Crystal  Case  Functional  Remark  Result
monolayer BiOBr on ZrSiTe  -  r2SCAN+rVV10  -  unrelaxed work of separation 0.218 J/m²; spacing 3.588 Å; work function of the contact 4.905 eV; change of vacuum level on adding the sheet -0.045 eV
C2/c Ta2O5(100) on P63mc MoN(11-20)  -  r2SCAN+rVV10  an idealized interface; this method failed its lab check  inverse interface capacitance with relaxed ions -0.6 m²/F; added equivalent oxide thickness with relaxed ions -0.2 Å
rhombohedral AlF3 (11-20)/half-Heusler VFeSb (110) interface  -  r2SCAN+rVV10 with HSE06 band edges  -  valence offset (film less substrate) -6.88 eV; conduction offset (film less substrate) 2.42 eV
I41/amd YSi2(001) on P63mc ZnS(10-10) [4H polytype]  -  r2SCAN+rVV10  -  shortest distance across 2.51 Å; interface dipole -0.62 eV
cubic PbSe (111)/orthorhombic Ag5SbS4 (010) interface  -  r2SCAN+rVV10 with HSE06 band edges  -  valence offset (film less substrate) 1.50 eV
cubic YIr2 (110) on top of cubic AlSb (110)  -  r2SCAN+rVV10  this method failed a lab check: work of separation  work of separation 2.70 J/m²
SiGe (78.125% Ge)/SiGe (65.625% Ge) interface, (110) orientation, at the in-plane lattice constant of Si0.75Ge0.25  -  HSE06 with spin–orbit coupling  -  electron barrier from the first layer into the second -0.034 eV; hole barrier from the first layer into the second 0.131 eV; calculated first layer's gap 0.631 eV; calculated second layer's gap 0.728 eV
Mo in place of Ti at the interface of TiC(111) on 4H-SiC(000-1)  3.05×10¹⁴ per cm²  HSE06  an idealized interface; the same calculation in r2SCAN failed its lab check on Si and Ge  segregation energy (from the interior of TiC) 0.05 eV; shift of the electron barrier (doped less clean) 0.23 eV